Computed values

hcp magnesium by rVV10 -> C33 67.8 GPa, C44 17.6 GPa, C66 16.5 GPa [experiment: C33 = 59.4 GPa (hexagonal, single crystal), C44 = 16.4 GPa (hcp, single crystal), C66 = 17.38 GPa (hcp, 240 K)]